compound & system & method & remark & result \\
\hline
Cu substituting for Al at the Σ5 (310)[001] symmetric tilt grain boundary in NiAl with the CsCl structure & one solute atom per 0.78 nm² & DFT-PBEsol & not checked against measurements & segregation energy from a substitutional site in bulk NiAl (negative if bound) (most stable site) -0.51 eV \\
N occupying the oxygen site in underdense a-InGaZnO$_4$ (ρ = 4.75 g cm⁻³) & at an O site originally bonded to Ga at 1.82 Å, In at 2.06 Å, In at 2.11 Å, Fermi level at the conduction band minimum, against ½N2 and ½O2 & hybrid DFT (HSE06) & a learned potential made the glass; not checked against measurements, and a related check on crystals missed; a single hole may be bound too weakly; one site in one model & formation energy (charge 0) 4.80 eV \\
Hf$_{0.5}$Zr$_{0.5}$O$_2$:Zn (Pca2₁, 3.12% cation-site substitution, 1.56% of O sites vacant for charge balance) & stress-free, one quasi-random Zr16Hf15ZnO63 cell, uniform polarization reversal with the polar and spacer layers swapping roles & r2SCAN+rVV10 & - & mean travel of the anions relative to the cations 0.547 Å; effective charge of an anion over its travel -1.96 e \\
abstraction reaction Al(C$_2$H$_5$)$_3$ + CH$_3$ → Al(C$_2$H$_4$)(C$_2$H$_5$)$_2$ + CH$_4$ in the gas phase & - & transition-state theory with Eckart tunneling on PW6B95-D3(BJ)//ωB97X-D3(BJ) & - & log10 of the rate constant in cm³ molecule⁻¹ s⁻¹ (100 °C, high-pressure limit) -16.8; log10 of the rate constant in cm³ molecule⁻¹ s⁻¹ (200 °C, high-pressure limit) -16.1; log10 of the rate constant in cm³ molecule⁻¹ s⁻¹ (300 °C, high-pressure limit) -15.6; log10 of the rate constant in cm³ molecule⁻¹ s⁻¹ (400 °C, high-pressure limit) -15.1 \\
splitting of a free InBr$_2$ molecule into neutral InBr and Br fragments & - & PBE0-D3(BJ)//ωB97X-D3(BJ) & not checked against measurements & bond dissociation energy at 0 K 1.54 eV \\
pristine TiN(100) & bis(ethylcyclopentadienyl)ruthenium adsorbed on a full inhibitor layer of isopropanol (bound by iPrOH → C3H7O* + ½ H2; 5.0 per nm²), less one molecule per cell,, 1.78 nm² cell & r2SCAN+rVV10 & not checked against measurements & molecular adsorption energy (negative if bound) -0.69 eV \\
reaction Mo(N(CH3)2)(NH3)* → Mo(N(CH3)2)(NH2)* + H* on Mo/N-terminated β-Mo2N(001) & - & optB88-vdW//rev-vdW-DF2 & this method puts whole depositions too far uphill & reaction energy (each species adsorbed separately) -1.05 eV \\
two-atom system of uncharged As and Mo in free space & lowest electronic state found & scalar-relativistic r2SCAN & - & highest occupied orbital energy (1.3 Å apart) -3.80 eV; highest occupied orbital energy (1.4 Å apart) -3.85 eV; highest occupied orbital energy (1.5 Å apart) -4.22 eV; highest occupied orbital energy (1.6 Å apart) -4.50 eV; highest occupied orbital energy (1.8 Å apart) -4.88 eV; highest occupied orbital energy (2 Å apart) -5.12 eV \\
amorphous In-Ga-Zn oxide (In:Ga:Zn = 2:3:1) & Ga atom (bonded to 5 O; 2.76 Å from the defect) at an O vacancy holding one H (charge +1; as H on metal; the missing O was bonded to 1 In and 2 Ga; nearest metals Ga at 1.7 Å, In at 2.0 Å, Ga at 2.8 Å, Ga at 2.9 Å and Ga at 3.3 Å) & DFT (r2SCAN) & not checked against measurements; a learned potential made the glass; without the cell's charged background, about 0.2 eV higher per unit of positive charge; with the core hole its sign may differ & initial-state Ga 1s binding-energy shift (relative to its element's mean in the defect-free film) -0.14 eV; initial-state Ga 1s binding-energy shift (relative to the same atom without the defect) -0.16 eV \\
gaseous AuBr2 & name: gold dibromide & binary-encounter-Bethe (BEB) theory on Hartree-Fock orbitals with an ωB97M-V threshold & not checked against measurements; Hartree-Fock's electronic state may differ from DFT's & electron-impact ionization rate coefficient (Maxwellian electrons, kT = 2 eV) 2.9e-16 m³/s; electron-impact ionization rate coefficient (Maxwellian electrons, kT = 3 eV) 2.6e-15 m³/s; electron-impact ionization rate coefficient (Maxwellian electrons, kT = 5 eV) 1.7e-14 m³/s; electron-impact ionization rate coefficient (Maxwellian electrons, kT = 10 eV) 9e-14 m³/s \\
gaseous GeMe3F & name: fluorotrimethylgermane & ωB97M-V//ωB97X-D3(BJ) & not checked against measurements & vertical ionization energy 10.61 eV; adiabatic ionization energy 9.62 eV \\
BH$_3$(a) → BH$_2$(a) + H(a) on the Ru(0001) facet & - & rev-vdW-DF2 & not checked against measurements & reaction energy (each species adsorbed separately) 0.08 eV \\